Computed values

## monoclinic GeSSe [#7]
DFT (LDA) results
remark: doubtful: it includes the strain energy of another functional's geometry
energy difference ΔE with respect to the I212121 ordered configuration: 2.122 meV per atom